Formula  System  Functional  Remark  Result
α-cristobalite SiO₂(101), θ(Cl) = 4.9 nm⁻²  etch step (*O)3SiCl + H2O(g) → (*O)3Si(OH) + HCl(g) (H2O replacing Cl), 1.63 nm² surface cell  ωB97M-V//r2SCAN+rVV10 with a CCSD(T) cluster correction  r2SCAN+rVV10 missed its lab check on barriers; a higher saddle may lie on the way  activation barrier (from the adsorbed state) 1.05 eV; transition-state energy (relative to the separated reactants) 0.78 eV; reverse barrier (from the adsorbed products) 1.23 eV; overall barrier (largest rise from any state to a later one, desorption included) 1.05 eV
clean p(2×2)-reconstructed Si(100) surface with buckled dimers  etch step CHF3(g) → CHF2 (on 1 Si) + F (on 1 Si) (CHF3 breaking its C-F bond), 1.18 nm² surface cell  HSE06-D3(BJ)//r2SCAN+rVV10  not checked against measurements  activation barrier (from the adsorbed state) 0.75 eV; transition-state energy (relative to the separated reactants) 0.51 eV; reverse barrier 2.97 eV; overall barrier (largest rise from any state to a later one) 0.75 eV